| compound | space group | theory | result |
|---|---|---|---|
| Ag1 Ga2 In2 Mg5 | P4/mbm, No. 127 | r²SCAN | mean Bader effective charge QB of Mg 1.46 e; mean Bader effective charge QB of Ag -2.32 e; mean Bader effective charge QB of In -0.59 e; mean Bader effective charge QB of Ga -1.90 e |
| Ge2 La5 Pt1 | Pbam, No. 55 | r²SCAN | mean Bader effective charge QB of La 1.22 e; mean Bader effective charge QB of Pt -2.22 e; mean Bader effective charge QB of Ge -1.94 e |
| Ga1 Mg1 Sr4 | C2/c, No. 15 | r²SCAN | mean Bader effective charge QB of Sr 1.06 e; mean Bader effective charge QB of Mg -2.08 e; mean Bader effective charge QB of Ga -2.17 e |
| BaSb2Cl12 | P1 | r2SCAN+rVV10 | mean Bader effective charge QB of Ba 1.65 e; mean Bader effective charge QB of Sb 2.35 e; mean Bader effective charge QB of Cl -0.53 e |
| Co2Pd2O7 | Fd-3m | r2SCAN+U | mean Bader effective charge QB of Co 1.53 e; mean Bader effective charge QB of Pd 1.54 e; mean Bader effective charge QB of O -0.88 e |
| C₅H₉AuBr₃N | Pnma, No. 62 | r2SCAN+rVV10 | mean Bader effective charge QB of N -1.44 e; mean Bader effective charge QB of H 0.04 e; mean Bader effective charge QB of Au 0.63 e; mean Bader effective charge QB of C 0.28 e; mean Bader effective charge QB of Br -0.31 e |
| Mn1 Rh2 Te4 | Fd-3m, No. 227 | r2SCAN+rVV10 | mean Bader effective charge QB of Mn 0.86 e; mean Bader effective charge QB of Rh -0.10 e; mean Bader effective charge QB of Te -0.17 e |
| Ag1 Cl6 Cr1 Na1 | C2, No. 5 | r2SCAN+U | mean Bader effective charge QB of Na 0.90 e; mean Bader effective charge QB of Ag 0.86 e; mean Bader effective charge QB of Cr 1.68 e; mean Bader effective charge QB of Cl -0.57 e |
| Cd1 Er2 Ge2 | P4/mbm, No. 127 | r²SCAN | mean Bader effective charge QB of Er 1.50 e; mean Bader effective charge QB of Cd -0.38 e; mean Bader effective charge QB of Ge -1.31 e |
| Nb1 Pd9 Sb2 | P4/mmm, No. 123 | r²SCAN | mean Bader effective charge QB of Nb 1.54 e; mean Bader effective charge QB of Pd -0.28 e; mean Bader effective charge QB of Sb 0.51 e |
| La1 Pd6 Si4 | P-6m2, No. 187 | r²SCAN | mean Bader effective charge QB of La 1.59 e; mean Bader effective charge QB of Pd -0.54 e; mean Bader effective charge QB of Si 0.42 e |
| B2 Ca3 Ir1 Ni6 | R-3m, No. 166 | r²SCAN | mean Bader effective charge QB of Ca 1.30 e; mean Bader effective charge QB of Ni -0.32 e; mean Bader effective charge QB of Ir -1.37 e; mean Bader effective charge QB of B -0.31 e |
| LiZn3F8 | Cm | r²SCAN | mean Bader effective charge QB of Li 0.93 e; mean Bader effective charge QB of Zn 1.63 e; mean Bader effective charge QB of F -0.73 e |
| LaSc(AsO4)2 | P-3m1 | r²SCAN | mean Bader effective charge QB of La 2.29 e; mean Bader effective charge QB of Sc 2.21 e; mean Bader effective charge QB of As 2.88 e; mean Bader effective charge QB of O -1.28 e |
| Au2 Ba1 In2 | I4/mmm, No. 139 | r²SCAN | mean Bader effective charge QB of Ba 1.35 e; mean Bader effective charge QB of Au -1.02 e; mean Bader effective charge QB of In 0.35 e |
| Ag6InAl | P4/mmm | r²SCAN | mean Bader effective charge QB of Ag -0.24 e; mean Bader effective charge QB of In 0.44 e; mean Bader effective charge QB of Al 1.01 e |